{"formula": "bixbyite diindium trioxide", "sg": "Ia3̄", "case": "sodium on the indium site (NaIn), net charge 0, at the In lattice position having 6 O atoms 2.13 to 2.23 Å away", "xc": "DFT-r2SCAN", "Bader charge of In (one atom 3.9 Å from the defect's centre) [e]": 1.93, "Bader charge of O (mean over 2 atoms 4.2 Å from the defect's centre) [e]": -1.28}
{"formula": "zinc-blende InP", "sg": "F-43m", "case": "vacancy of In next to a vacancy of P, charge 0, atom: In with 3 P at 2.49 to 2.52 Å, 3.1 Å from the defect", "xc": "DFT-r2SCAN", "Bader charge of In (ground state) [e]": 0.77, "change in the Bader charge of In (from the perfect crystal) [e]": -0.05}